Calculations on Ga6PNAs4 (No. 8) with RPBE (remark: doubtful: it includes the strain energy of another functional's geometry) yield a ΔH_mix relative to Ga3PAs2 (Cm) and Ga3NAs2 (Cm) of 16.16 meV/atom.